Computed values

MoOCl(NH₂)⁺ + O + 2e⁻ channel in electron ionization of gaseous MoO₂Cl(NH₂) by ωB97M-V//ωB97X-D3(BJ) (remark: not checked against measurements) → thermodynamic threshold energy at 0 K 14.34 eV